[vdW-DF2] CH3 adsorbed on bare TiN(100), coverage 0.86 per nm², intact: shortest interfacial C-Ti bond, adsorbate C to substrate Ti = 2.19 Å
[rev-vdW-DF2] BMe3 adsorbed on bare C54-TiSi2(001), adsorbed without dissociation, 0.64/nm² (remark: the thin slab distorts; the surface is metastable, as it has a lower form; a bond of the surface opens): shortest interfacial C-Ti bond, adsorbate C to substrate Ti = 2.44 Å